First-principles data

When the (11-20) face of LaAl2Si2 (P-3m1) is calculated with r2SCAN, the E_surf is 1.1 J/m2. When a Be atom occupying a B lattice site (Be_{B}) in BPSe4 (I-4) is calculated with the study of a defect (r2SCAN+rVV10, against HSE06's band edges), the E_f(defect) at EF = (EV + EC)/2 for the most favorable chemical potentials is -0.01 eV. We ran r2SCAN on K2SrBr3Cl (Pmc21) and found that its crystallographic density Dx is 2.94 g/cm³, its E_hull (compound itself excluded from the hull) is 18 meV per atom and its cohesive energy is 3.51 eV atom⁻¹. We ran r2SCAN on charge-neutral VV in 3C-SiC with carbon in the side position at an applied strain of (+0.8, +0.8, 0)% and found that its ZPL is 1.291 eV, its S (Huang-Rhys factor) is 1.29 and its Stark dipole (z component) is -2.86 D.